| Formula | Symmetry | Method | Calculated band-gap energy [eV] |
|---|---|---|---|
| Ag$_{2}$SiO$_{3}$ | P2$_{1}$2$_{1}$2$_{1}$ | HSE06 | 2.01 |
| Ba$_{2}$V$_{5}$As$_{5}$ | I4/m | r2SCAN | 0.00 |